Calculated properties

[transition-state theory on r2SCAN+rVV10] methylated amorphous SiO2 with 2.8 × 10¹⁴ Si-CH3/cm² and 1.4 × 10¹⁴ OH/cm² (SiOCH model), reaction O-H* + HfCp2Me2 → O-Hf(C5H5)2Me* + CH4 (HfCp2Me2 = bis(cyclopentadienyl)dimethylhafnium), supercell area 1.45 nm², p_gas = 10 Pa (remark: this method missed its lab check on sticking probabilities; one patch of a glass that a learned potential made; the slab may have a lower form): Arrhenius activation energy of the reaction from the adsorbed state (250 °C) = 0.35 eV, log10 of the prefactor of the reaction from the adsorbed state in s⁻¹ (250 °C) = 11.1, log10 of the rate constant of the reaction from the adsorbed state in s⁻¹ (250 °C) = 7.8, log10 of the reverse rate constant in s⁻¹ (250 °C) = -13.7, log10 of the reaction probability per collision (250 °C) = -4.1